First-principles data

MgZn3Se3Te (P3m1), +1% biaxial strain in the (11-20) plane by r²SCAN → lowest optical phonon at the zone centre (negative if imaginary) 40.24 cm⁻¹
orthorhombic SrO4I2 (Ccce) by vdW-DF-cx (remark: doubtful: it relaxed to a cell whose proportions differ from the given one's by over 8%) → lowest optical phonon at the zone centre (negative if imaginary) 28.45 cm⁻¹
monoclinic strontium bismuth oxide SrBi2O4 (C2/m), ε_biax = +0.75% in the (100) plane by r2SCAN+D3(BJ) → lowest optical phonon at the zone centre (negative if imaginary) 34.74 cm⁻¹
rhombohedral PbRb2Se2O8 (R-3m) by MACE-MPA-0 (machine-learned potential) → lowest optical phonon at the zone centre (negative if imaginary) 16.88 cm⁻¹
tetragonal Hf-Pd-Mn compound HfPd2Mn (I4/mmm) by r²SCAN (remark: doubtful: differences from other cells or methods may come from unequal k-meshes, smearings or other settings) → lowest optical phonon at the zone centre (negative if imaginary) 116.4 cm⁻¹
tetragonal copper gallium aluminum telluride CuGa4AlTe8 (P-42m) by DFT-LDA → lowest optical phonon at the zone centre (negative if imaginary) 42.29 cm⁻¹
trigonal Pt2SSe3 (P-3m1) by r2SCAN+rVV10 → lowest optical phonon at the zone centre (negative if imaginary) 93.77 cm⁻¹
rhombohedral TlK2AsCl6 (R3) by GGA-PBEsol → lowest optical phonon at the zone centre (negative if imaginary) 49.22 cm⁻¹, mean electronic relative permittivity 3.959, long-wavelength refractive index (mean over directions) 1.990
L12 AlPt3, (110) in-plane biaxial strain of +1.6%, no out-of-plane cell relaxation by HSE → lowest optical phonon at the zone centre (negative if imaginary) 90.10 cm⁻¹
orthorhombic Y-Ni-Al compound Y2Ni2Al (Immm), in the unit cell of Er2Ni2Al by GGA-PBEsol → lowest optical phonon at the zone centre (negative if imaginary) 131.5 cm⁻¹
monoclinic rubidium silver gold sulfide RbAg2AuS2 (C2/m) by GGA-PBEsol → lowest optical phonon at the zone centre (negative if imaginary) 49.28 cm⁻¹, mean electronic relative permittivity 5.664, long-wavelength refractive index (mean over directions) 2.380
tetragonal Ag-Ni-Co compound AgNi2Co3 (P4/mmm) by MACE-MPA-0 (machine-learned potential) → lowest optical phonon at the zone centre (negative if imaginary) 74.54 cm⁻¹
tetragonal Si13C (I-4m2), in the unit cell of Ge13C by PET-OMat-S (machine-learned potential) → lowest optical phonon at the zone centre (negative if imaginary) 44.67 cm⁻¹
cubic Ta-Cu compound TaCu3 (Fm-3m) by EAM (force field) → lowest optical phonon at the zone centre (negative if imaginary) 151.7 cm⁻¹
monoclinic copper zinc aluminum selenide Cu2ZnAl2Se5 (Cm) by MACE-MPA-0 (machine-learned potential) → lowest optical phonon at the zone centre (negative if imaginary) 46.80 cm⁻¹
rhombohedral Cd5S2Te3 (R3m) by PET-OMat-S (machine-learned potential) → lowest optical phonon at the zone centre (negative if imaginary) 19.93 cm⁻¹
VCoSi (F-43m), +1.6% biaxial strain in the (001) plane by GGA-PBEsol → lowest optical phonon at the zone centre (negative if imaginary) 290.6 cm⁻¹, mean lattice thermal conductivity at 300 K 50.87 W/(m K), lattice thermal conductivity across the c axis at 300 K 49.45 W/(m K), lattice thermal conductivity along the c axis at 300 K 53.72 W/(m K), mean lattice thermal conductivity at 300 K with a single isotope of each element 51.61 W/(m K)
tetragonal ZrRb2Cl4Br2 (I4/m) by GGA-PBEsol → lowest optical phonon at the zone centre (negative if imaginary) 32.43 cm⁻¹, mean electronic relative permittivity 3.175, long-wavelength refractive index (mean over directions) 1.782, birefringence (extraordinary less ordinary index) 0.052
Al5P2As2Sb (Imm2), at 4 GPa by r²SCAN → lowest optical phonon at the zone centre (negative if imaginary) 61.46 cm⁻¹, mean lattice thermal conductivity at 300 K 33.17 W/(m K), mean lattice thermal conductivity at 300 K with a single isotope of each element 33.45 W/(m K)
Y6MoO12 (R-3), +1.5% shear strain between [11-20] and [1-100] by GGA-PBEsol → lowest optical phonon at the zone centre (negative if imaginary) 106.6 cm⁻¹, mean electronic relative permittivity 4.917, long-wavelength refractive index (mean over directions) 2.217
trigonal gallium aluminum phosphide Ga5Al3P8 (P3m1) by GGA-PBEsol → lowest optical phonon at the zone centre (negative if imaginary) 37.88 cm⁻¹, mean electronic relative permittivity 9.656, mean lattice thermal conductivity at 300 K 47.86 W/(m K), lattice thermal conductivity across the c axis at 300 K 55.60 W/(m K), lattice thermal conductivity along the c axis at 300 K 32.38 W/(m K), mean lattice thermal conductivity at 300 K with a single isotope of each element 49.48 W/(m K)
trigonal Be6S5O (P31m), ε_biax = +1.6% in the (0001) plane by PBEsol+D3(BJ) → lowest optical phonon at the zone centre (negative if imaginary) 170.5 cm⁻¹, mean electronic relative permittivity 5.343, long-wavelength refractive index (mean over directions) 2.312, birefringence (extraordinary less ordinary index) 0.022
2H-NbSe2 (P63/mmc) by r2SCAN+rVV10 → lowest optical phonon at the zone centre (negative if imaginary) 18.54 cm⁻¹
wurtzite CdS (P63mc), -2.25% uniaxial strain along [1-100], other dimensions held by DFT-LDA → lowest optical phonon at the zone centre (negative if imaginary) 35.52 cm⁻¹
Cd3HgS2Se2 (R3m), +1.12% shear strain between [0001] and [11-20] by PET-OMat-S (machine-learned potential) → lowest optical phonon at the zone centre (negative if imaginary) 23.05 cm⁻¹
tetragonal silver gallium telluride AgGaTe2 (I-42d), strained +2.4% in shear between [100] and [001] by HSE → lowest optical phonon at the zone centre (negative if imaginary) 33.15 cm⁻¹
tetragonal NiLaSiN (P4/nmm) by SevenNet-l3i5 (machine-learned potential) → lowest optical phonon at the zone centre (negative if imaginary) 70.82 cm⁻¹
rhombohedral barium calcium selenide Ba4CaSe5 (R-3m), in the unit cell of Ba4CaTe5 by HSE → lowest optical phonon at the zone centre (negative if imaginary) 25.73 cm⁻¹
cubic Zr-Nb-V compound ZrNbV4 (F-43m), -1% [111] uniaxial strain by GGA-PBEsol → lowest optical phonon at the zone centre (negative if imaginary) 172.1 cm⁻¹
rhombohedral cadmium zinc oxide CdZn3O4 (R3m), pressure: 3 GPa by HSE → lowest optical phonon at the zone centre (negative if imaginary) 44.08 cm⁻¹
rhombohedral double perovskite BiBa2SbO6 by GGA-PBEsol → lowest optical phonon at the zone centre (negative if imaginary) 18.94 cm⁻¹
trigonal Zn2Mg2S3Se (P3m1) by HSE → lowest optical phonon at the zone centre (negative if imaginary) 44.17 cm⁻¹